Calculated properties

Crystal  Space group  Functional  Result
CuAgSO4  I-4  r²SCAN + SOC  SOC-induced valence-band spin splitting 0.00 meV; conduction band spin-splitting energy 0.00 meV
Nb2MgPb3O9  Cm  r²SCAN + SOC  SOC-induced valence-band spin splitting 8 meV; linear spin-splitting coefficient for holes 0.29 eV Å; conduction band spin-splitting energy 12 meV; conduction-band spin-splitting coefficient α 0.11 eV Å
RbYS2O8  P-3  r²SCAN + SOC  SOC-induced valence-band spin splitting 0.00 meV; linear spin-splitting coefficient for holes 0.00 eV Å; conduction band spin-splitting energy 0.00 meV; conduction-band spin-splitting coefficient α 0.00 eV Å
TiBe2Ca3Si2As6O20  P-3c1  r²SCAN + SOC  SOC-induced valence-band spin splitting 0.00 meV; linear spin-splitting coefficient for holes 0.00 eV Å; conduction band spin-splitting energy 0.00 meV; conduction-band spin-splitting coefficient α 0.00 eV Å
GaPSe4  C2/c  r²SCAN + SOC  SOC-induced valence-band spin splitting 0.00 meV; linear spin-splitting coefficient for holes 0.00 eV Å; conduction band spin-splitting energy 0.00 meV; conduction-band spin-splitting coefficient α 0.00 eV Å
Li3YBi2S6  C2/m  r²SCAN + SOC  SOC-induced valence-band spin splitting 0.00 meV; linear spin-splitting coefficient for holes 0.00 eV Å; conduction band spin-splitting energy 0.00 meV; conduction-band spin-splitting coefficient α 0.00 eV Å
CrO3  Ama2  r²SCAN + SOC  SOC-induced valence-band spin splitting 0.00 meV; conduction band spin-splitting energy 0.00 meV
USrBa2O6  Fm-3m  r²SCAN + SOC  SOC-induced valence-band spin splitting 0.00 meV; linear spin-splitting coefficient for holes 0.00 eV Å; conduction band spin-splitting energy 0.00 meV; conduction-band spin-splitting coefficient α 0.00 eV Å
GeS  Imm2  r²SCAN + SOC  SOC-induced valence-band spin splitting 0.00 meV; conduction band spin-splitting energy 0.00 meV
BaIn2As2O7  R32  r²SCAN + SOC  SOC-induced valence-band spin splitting 2 meV; conduction band spin-splitting energy 0.00 meV
Hf2ON2  Cc  r²SCAN + SOC  SOC-induced valence-band spin splitting 28 meV; conduction band spin-splitting energy 51 meV
Sn2Pd2NbY  Pmn2_1  r²SCAN + SOC  SOC-induced valence-band spin splitting 0.00 meV; linear spin-splitting coefficient for holes 0.06 eV Å; conduction band spin-splitting energy 21 meV; conduction-band spin-splitting coefficient α 0.35 eV Å
RbPb2Ta3O10  P4/mmm  r²SCAN + SOC  SOC-induced valence-band spin splitting 0.00 meV; linear spin-splitting coefficient for holes 0.00 eV Å; conduction band spin-splitting energy 0.00 meV; conduction-band spin-splitting coefficient α 0.00 eV Å
Lu5As2O10Cl  C2/m  r²SCAN + SOC  SOC-induced valence-band spin splitting 0.00 meV; linear spin-splitting coefficient for holes 0.00 eV Å; conduction band spin-splitting energy 0.00 meV; conduction-band spin-splitting coefficient α 0.00 eV Å
KAuO2  Cmcm  r²SCAN + SOC  SOC-induced valence-band spin splitting 0.00 meV; linear spin-splitting coefficient for holes 0.00 eV Å; conduction band spin-splitting energy 0.00 meV; conduction-band spin-splitting coefficient α 0.00 eV Å
CaSr3Cl4F4  P4mm  r²SCAN + SOC  SOC-induced valence-band spin splitting 0.00 meV; conduction band spin-splitting energy 0.00 meV
PaLi3S4  P2/c  r²SCAN + SOC  SOC-induced valence-band spin splitting 0.00 meV; linear spin-splitting coefficient for holes 0.00 eV Å; conduction band spin-splitting energy 0.00 meV; conduction-band spin-splitting coefficient α 0.00 eV Å
C12H28N2O4Pd  P-1  r²SCAN + SOC  SOC-induced valence-band spin splitting 0.00 meV; linear spin-splitting coefficient for holes 0.00 eV Å; conduction band spin-splitting energy 0.00 meV; conduction-band spin-splitting coefficient α 0.00 eV Å
demicheleite-(Cl) (BiSCl)  Pnma  r²SCAN + SOC  SOC-induced valence-band spin splitting 0.00 meV; linear spin-splitting coefficient for holes 0.00 eV Å; conduction band spin-splitting energy 0.00 meV; conduction-band spin-splitting coefficient α 0.00 eV Å
C2H9Cl2N5  P2_1/c  r²SCAN + SOC  SOC-induced valence-band spin splitting 0.00 meV; linear spin-splitting coefficient for holes 0.00 eV Å; conduction band spin-splitting energy 0.00 meV; conduction-band spin-splitting coefficient α 0.00 eV Å
C11H9Cl2N3O  P-1  r²SCAN + SOC  SOC-induced valence-band spin splitting 0.00 meV; linear spin-splitting coefficient for holes 0.00 eV Å; conduction band spin-splitting energy 0.00 meV; conduction-band spin-splitting coefficient α 0.00 eV Å
C6H8N2O  P2_1/c  r²SCAN + SOC  SOC-induced valence-band spin splitting 0.00 meV; linear spin-splitting coefficient for holes 0.00 eV Å; conduction band spin-splitting energy 0.00 meV; conduction-band spin-splitting coefficient α 0.00 eV Å
Zn(C2NF3)2(AsF6)2  P21/c  r²SCAN + SOC  SOC-induced valence-band spin splitting 0.00 meV; linear spin-splitting coefficient for holes 0.00 eV Å; conduction band spin-splitting energy 0.00 meV; conduction-band spin-splitting coefficient α 0.00 eV Å
In5KS8  C2/m  r²SCAN + SOC  SOC-induced valence-band spin splitting 0.00 meV; linear spin-splitting coefficient for holes 0.00 eV Å; conduction band spin-splitting energy 0.00 meV; conduction-band spin-splitting coefficient α 0.00 eV Å
TlAsF6  R-3  r²SCAN + SOC  SOC-induced valence-band spin splitting 0.00 meV; linear spin-splitting coefficient for holes 0.00 eV Å; conduction band spin-splitting energy 0.00 meV; conduction-band spin-splitting coefficient α 0.00 eV Å
PdAgCs2Br5  P4/mmm  r²SCAN + SOC  SOC-induced valence-band spin splitting 0.00 meV; linear spin-splitting coefficient for holes 0.00 eV Å; conduction band spin-splitting energy 0.00 meV; conduction-band spin-splitting coefficient α 0.00 eV Å
K3Sr2PaS6  C2/m  r²SCAN + SOC  SOC-induced valence-band spin splitting 0.00 meV; linear spin-splitting coefficient for holes 0.00 eV Å; conduction band spin-splitting energy 0.00 meV; conduction-band spin-splitting coefficient α 0.00 eV Å
Be2SrF6  C2/c  r²SCAN + SOC  SOC-induced valence-band spin splitting 0.00 meV; linear spin-splitting coefficient for holes 0.00 eV Å; conduction band spin-splitting energy 0.00 meV; conduction-band spin-splitting coefficient α 0.00 eV Å
SnPbMg2Rb4  Amm2  r²SCAN + SOC  SOC-induced valence-band spin splitting 7 meV; linear spin-splitting coefficient for holes 0.20 eV Å; conduction band spin-splitting energy 10 meV; conduction-band spin-splitting coefficient α 0.52 eV Å
Sn2Cd2K3Rb  Pm  r²SCAN + SOC  SOC-induced valence-band spin splitting 0.00 meV; conduction band spin-splitting energy 8 meV; conduction-band spin-splitting coefficient α 0.09 eV Å
ZnInGaTe2S2  P1  r²SCAN + SOC  SOC-induced valence-band spin splitting 14 meV; linear spin-splitting coefficient for holes 0.36 eV Å; conduction band spin-splitting energy 8 meV; conduction-band spin-splitting coefficient α 0.38 eV Å
IrNaRb2Cl6  P-3m1  r²SCAN + SOC  SOC-induced valence-band spin splitting 0.00 meV; linear spin-splitting coefficient for holes 0.00 eV Å; conduction band spin-splitting energy 0.00 meV; conduction-band spin-splitting coefficient α 0.00 eV Å